Formula	Space group	System	Theory	Remark	Result	measured
manganese mononitride	I-4m2	-0.75% biaxial strain in the (001) plane	PBE	-	cell parameter a 3.012 Å; cell length c 4.368 Å; density 5.780 g/cm^3; mean NN distance 1.860 Å; d_min(Mn–first shell) 1.860 Å; largest Mn–ligand distance in the first coordination shell 1.860 Å	-
InGa2P3	R3	-	PBE	-	cell parameter a 6.908 Å; cell length c 19.72 Å; density 4.245 g/cm^3; mean NN distance 2.413 Å; d_min(Ga–first shell) 2.360 Å; largest Ga–ligand distance in the first coordination shell 2.444 Å	-
SnSi3O8	Pmmm	-1% biaxial strain in the (001) plane	PBEsol	-	cell parameter a 2.788 Å; length of lattice vector b 6.098 Å; cell length c 6.230 Å; density 5.189 g/cm^3; mean NN distance 1.792 Å; d_min(Si–first shell) 1.694 Å	-
Eu2Re3Os	P63/mmc	-	PBE+U	-	cell parameter a 5.426 Å; cell length c 9.050 Å	-
Al5Ga3	C2/m	-	PBEsol	doubtful	cell parameter a 10.06 Å	-
FeSb	P63/mmc	spins ferromagnetic	PBE	-	cell parameter a 4.016 Å; cell length c 5.009 Å; density 8.431 g/cm^3; mean NN distance 2.570 Å	FeSb (NiAs type, P63/mmc): a = 4.089, c = 5.175 Å (precipitate in Fe-8.3 wt% Sb alloy tempered at 600 C, X-ray diffraction); FeSb (hexagonal, P63/mmc): density 8.05 g/cm³ (X-ray diffraction)
In3Cu5O4	Cm	-	r2SCAN	-	cell parameter a 5.933 Å; length of lattice vector b 6.220 Å; cell length c 10.30 Å; density 6.348 g/cm^3; mean NN distance 1.923 Å; lattice parameter β (conventional cell) 90.71 deg	-
NaLi5P2	P3m1	-2% biaxial strain in the (0001) plane	PBEsol	-	cell parameter a 4.189 Å; cell length c 8.108 Å; density 1.613 g/cm^3; mean NN distance 2.490 Å; d_min(Na–first shell) 2.713 Å; largest Na–ligand distance in the first coordination shell 2.929 Å	-
LiLaAg2	P4/mmm	+0.8% uniaxial strain along [110]	PBEsol	-	cell parameter a 5.204 Å; cell length c 3.301 Å; density 6.718 g/cm^3; mean NN distance 3.081 Å; d_min(La–first shell) 3.081 Å; largest La–ligand distance in the first coordination shell 3.702 Å	-
YScAlN3	P3m1	-0.8% uniaxial strain along [1-100]	PBE	-	cell parameter a 3.193 Å; cell length c 7.780 Å; density 4.877 g/cm^3; mean NN distance 2.210 Å; d_min(Y–first shell) 2.354 Å; largest Y–ligand distance in the first coordination shell 2.364 Å	-
4H-BaSrMn2O6	-	+3% biaxial strain in the (0001) plane	PBEsol	not the ground state	cell parameter a 5.714 Å; cell length c 8.973 Å; density 5.639 g/cm^3; mean NN distance 2.096 Å; d_min(O–first shell) 1.906 Å; largest O–ligand distance in the first coordination shell 1.927 Å	-
NbCo2Al	P4/mmm	-	PBE	-	cell parameter a 2.797 Å; cell length c 6.569 Å; density 7.681 g/cm^3; mean NN distance 2.523 Å	-
CuNi3Sn2Bi	Cm	-2% uniaxial strain along [001]	PBEsol	-	cell parameter a 12.02 Å; length of lattice vector b 4.016 Å; cell length c 5.120 Å; density 9.717 g/cm^3; mean NN distance 2.506 Å; d_min(Bi–first shell) 2.508 Å	-
Ca2Cr2BO7	P-421m	-	PBE+U	-	cell parameter a 7.498 Å; cell length c 5.318 Å	-
Y3MnB7	Cmcm	-	PBE	-	cell parameter a 3.433 Å; length of lattice vector b 15.74 Å; cell length c 9.302 Å	-
ZrPtAs2Cl2	P2/m	at 4.5 GPa	r²SCAN+D3(BJ)	-	cell parameter a 5.942 Å; length of lattice vector b 3.725 Å; cell length c 6.300 Å; density 6.979 g/cm^3; mean NN distance 2.464 Å; d_min(Cl–first shell) 2.479 Å	-